Calculated properties

Q: What does a mean-field microkinetic model on RPBE//rev-vdW-DF2 (worse than guessing on published processes) give for the three-step Ru(COD)(CO)3/O3/H2 thermal ALD process for Ru on Ru(0001) (doses: 10 Pa for 2 s then 100 Pa for 10 s then 100 Pa for 10 s, with 5 s purges, cod: 1,5-cyclooctadiene) (remark: this model missed its lab check; the model has no sink for the precursor's carbon, so any that stays limits growth; no growth of Ru; that may be false, as this functional puts deposition too far uphill; the cycles swing, perhaps falsely, and their mean is taken)?
A: The net growth per cycle of ruthenium at a deposition temperature of 400 °C is 0.021 atoms/nm².

Q: What does a mean-field microkinetic model on rev-vdW-DF2 (worse than guessing on published processes) give for thermal ALD of RuSi on Ru/Si-terminated CsCl-type RuSi(110) from Ru(acac)3, then SiH3CH3 (doses: 10 Pa for 2 s then 100 Pa for 10 s, with 5 s purges, acac: acetylacetonate) (remark: this model missed its lab check; the model has no sink for the precursor's carbon, so any that stays limits growth; saturation is unsure, as dense layers rebuild the surface; no growth of RuSi, with solid SiC favoured; that may be false, as this functional puts deposition too far uphill)?
A: The net growth per cycle of ruthenium at a deposition temperature of 400 °C is 0.00 atoms/nm² and the net growth per cycle of silicon at a deposition temperature of 400 °C is 0.00 atoms/nm².